PbPtF6 (R-3m) / r2SCAN meta-GGA / m_e* 0.88 m_e
BaV2O6 (P21/c, no. 14) / r2SCAN meta-GGA / m_e* 2.70 m_e
KBa4Sb3O (I4/mcm) / r2SCAN+rVV10 / m_e* 0.84 m_e
NiP4O12 (C2/c, no. 15) / r2SCAN+U / m_e* 15.00 m_e
Cs2AgBiI6 (Fm-3m) / r2SCAN+rVV10 / m_e* 0.22 m_e
Zn2PAt (I-42d, no. 122) / r2SCAN+rVV10 / m_e* 0.13 m_e
C7H7CuNO6 (C2/c) / r2SCAN+rVV10 / m_e* 4.60 m_e
InSe (I4/mmm, no. 139) / HSE06 with spin–orbit coupling / m_e* 0.22 m_e; vs experiment: InSe (phase not stated): electron mass = 0.143 m_e